[DFT-r2SCAN] MgHfO₃ (No. 148): ρ_calc = 7.27 g/cc, energy relative to competing phases = 56 meV per atom, atomization energy per atom = 6.73 eV atom⁻¹
[DFT-r2SCAN] BaAg2O2 (I41/amd): ρ_calc = 6.90 g/cc, energy relative to competing phases = 17 meV per atom, atomization energy per atom = 3.97 eV atom⁻¹
[DFT-r2SCAN] Pt₂Ge (No. 139): ρ_calc = 15.41 g/cc, energy relative to competing phases = -34 meV per atom, atomization energy per atom = 5.49 eV atom⁻¹, Fermi-level density of states = 0.25 per eV per atom
[DFT-r2SCAN] Ti₃Bi (No. 194), spin polarization neglected: ρ_calc = 7.91 g/cc, atomization energy per atom = 4.20 eV atom⁻¹, Fermi-level density of states = 1.627 per eV per atom
[DFT-r2SCAN] HfZr2Cu (Cmcm): ρ_calc = 8.75 g/cc, energy relative to competing phases = 59 meV per atom, atomization energy per atom = 5.46 eV atom⁻¹, Fermi-level density of states = 0.99 per eV per atom
[r²SCAN+U] Y₂MoO₆ (No. 15): ρ_calc = 5.36 g/cc, energy relative to competing phases = -47 meV per atom
[r²SCAN+rVV10] cinnabar-type HgSe: ρ_calc = 8.89 g/cc, energy relative to competing phases = -157 meV per atom, atomization energy per atom = 1.98 eV atom⁻¹; vs experiment: HgSe (F-43m): cohesive energy 1.82 eV per atom (298 K); HgSe (zincblende, F-43m): density 8.27 g/cm³
[DFT-r2SCAN] B2 FeCo (Pm-3m): ρ_calc = 8.34 g/cc, energy relative to competing phases = -21 meV per atom, atomization energy per atom = 4.91 eV atom⁻¹, Fermi-level density of states = 0.32 per eV per atom; vs experiment: density 8.2 g/cm³ (wairauite)
[r²SCAN+rVV10] Cu2CdGeTe4 (I-42m): ρ_calc = 6.06 g/cc, energy relative to competing phases = 13 meV per atom, atomization energy per atom = 3.16 eV atom⁻¹; vs experiment: density 6.05 g/cm³ (tetragonal)
[DFT-r2SCAN] γ-TiAl: ρ_calc = 3.85 g/cc, energy relative to competing phases = -22 meV per atom, Fermi-level density of states = 0.76 per eV per atom; vs experiment: TiAl (γ, P4/mmm): density 3.7 g/cm³
[r²SCAN+U] Sr₈V₆O₁₉ (No. 5): ρ_calc = 5.15 g/cc, energy relative to competing phases = 6 meV per atom
[r²SCAN+rVV10] ordered Mg₀.₇₅Hg₀.₂₅O (No. 31): ρ_calc = 5.40 g/cc, energy relative to competing phases = 145 meV per atom, atomization energy per atom = 4.44 eV atom⁻¹
[r²SCAN+D4] Sb₃AsTe₆ (No. 160): ρ_calc = 6.28 g/cc, energy relative to competing phases = 8 meV per atom
[r²SCAN+rVV10] Sr₁₄Nb₆O₂₉ (No. 1): ρ_calc = 5.21 g/cc, energy relative to competing phases = 24 meV per atom, atomization energy per atom = 6.27 eV atom⁻¹
[DFT-r2SCAN] NbGe2 (P6222): ρ_calc = 8.15 g/cc, energy relative to competing phases = -35 meV per atom, atomization energy per atom = 5.05 eV atom⁻¹, Fermi-level density of states = 0.47 per eV per atom; vs experiment: density 8.2 g/cm³ (CrSi2 type, x-ray density)
[DFT-r2SCAN] NaIr₂GaAs (No. 129): ρ_calc = 10.58 g/cc, energy relative to competing phases = 55 meV per atom, atomization energy per atom = 4.59 eV atom⁻¹, Fermi-level density of states = 0.34 per eV per atom